Simulation summary

[DFT-PBEsol] Bi4Sb2Te9, neutral Sb vacancy in a sheet, 30-atom cell (remark: doubtful: the cell, or its vacuum, may be too small for this result): E_vac − EF = 5.20 eV
[DFT-PBEsol] (100) monoclinic ordered Sc0.8In0.2N surface (space group C2/m, monoclinic), 4.6 Å thick film: surface formation energy = 3.37 J/m²